{"compound": "clean (100)-oriented TiN surface", "system": "reaction Ru(tmm)(CO)3 → Ru(tmm)(CO)2* + CO* (Ru(tmm)(CO)3 = tricarbonyl(trimethylenemethane)ruthenium) at a full inhibitor layer of N,N-dimethylaniline (bound by PhNMe2 → C8H10N* + ½ H2; 2.2 per nm²), 1.78 nm² supercell, gas pressure 10 Pa", "method": "transition-state theory on rev-vdW-DF2//r²SCAN+rVV10", "remark": "not checked against measurements; a by-product's leaving isn't counted; its electronic state is in doubt; the product can fall back, so it assumes a further step that takes 1 s; with estimated vibrations", "log₁₀ of the net reaction rate per surface site (s⁻¹) at 150 °C, side reactions ignored": -23.5, "log₁₀ of the net reaction rate per surface site (s⁻¹) at 250 °C, side reactions ignored": -21.6, "log₁₀ of the net reaction rate per surface site (s⁻¹) at 350 °C, side reactions ignored": -20.3}
{"compound": "clean copper (111) surface", "system": "reaction Ru(tmm)(CO)3 → Ru(tmm)(CO)2* + CO* (Ru(tmm)(CO)3 = tricarbonyl(trimethylenemethane)ruthenium) at a full inhibitor layer of benzotriazole (bound by benzotriazole → C6H4N3* + ½ H2; 4.7 per nm²), 1.48 nm² supercell, gas pressure 10 Pa", "method": "transition-state theory on r²SCAN+rVV10", "remark": "not checked against measurements; a surface atom is drawn up, over an unknown barrier; from a constrained structure, not a true saddle; the final products' energy is unknown; with estimated vibrations", "log₁₀ of the net reaction rate per surface site (s⁻¹) at 150 °C, side reactions ignored": -32.8, "log₁₀ of the net reaction rate per surface site (s⁻¹) at 250 °C, side reactions ignored": -26.6, "log₁₀ of the net reaction rate per surface site (s⁻¹) at 350 °C, side reactions ignored": -22.4}